Calculated properties

crystal	symmetry	system	functional	max. power factor/τ (T = 300 K) [×10¹⁰ W/(m K² s)]	max. power factor/τ (T = 600 K) [×10¹⁰ W/(m K² s)]	max. power factor/τ (T = 900 K) [×10¹⁰ W/(m K² s)]
calcium fluoride phosphate	P6<sub>3</sub>/m, No. 176	electrons in the conduction band	HSE06 + spin-orbit coupling	2.9	8.0	14
scandium(III) telluride	C2/m, No. 12	electrons in the conduction band	HSE06 + spin-orbit coupling	11	29	45
Ti(CO3)2	P21/c	holes	r²SCAN + spin-orbit coupling	17	27	27
HgMgTe<sub>2</sub>	R3m, No. 160	electrons in the conduction band	HSE06 + spin-orbit coupling	1.1	3.0	5.6
BaLaMgO<sub>6</sub>Sb	F-43m, No. 216	hole carriers	r²SCAN + spin-orbit coupling	34	56	67
AlLu<sub>3</sub>O<sub>6</sub>	R-3, No. 148	electrons in the conduction band	r²SCAN + spin-orbit coupling	3.7	10	17
Cl<sub>2</sub>NbSe<sub>2</sub>	P-1, No. 2	hole carriers	HSE06 + spin-orbit coupling	9.9	16	16
cubic double perovskite Ba<sub>2</sub>CaMoO<sub>6</sub>	-	hole carriers	r²SCAN + spin-orbit coupling	34	55	62